Simulation summary

crystal & system & functional & remark & shortest bond length Hf-Br [Å] & longest bond length Hf-Br [Å] & shortest bond length Hf-O (to the surface) [Å] & longest bond length Hf-O (to the surface) [Å] & height above the adsorbate-free surface's top heavy atom [Å] \\
\hline
hydroxylated anatase TiO$_{2}$ (001) facet with 4.7 singly coordinated OH groups per nm² & Hf atom (bonded to 4 Br, and to 4 O of the surface) of intact adsorbed HfBr4, adsorption density 0.78 nm⁻² & r2SCAN+rVV10 & the real surface's full reconstruction is left out & 2.77 & 2.87 & 2.08 & 2.19 & -0.4 \\